DFT results

HSE06 predicts that La2Tl2SSe3 [P3m1] (at the lattice parameters of Y2Tl2SSe3) has a calculated band gap of 1.83 eV. HSE06 predicts that TlCoCl3 [P63/mmc] (-2.4% biaxial strain in the (10-10) plane, other dimensions held) has a largest spin moment on one atom of 2.693 μB, an energy relative to the unstrained cell of 5.137 meV/atom and a mean in-plane stress, positive in tension of -1.420 GPa. PET-OMat-S (machine-learned potential) predicts that Pb6Se4S [C2] has a volume of 30.6 Å³ per atom. PBEsol predicts that PbAl4Sb4S [R3m] (at the lattice parameters of CdAl4Sb4S) has a calculated band gap of 0.59 eV.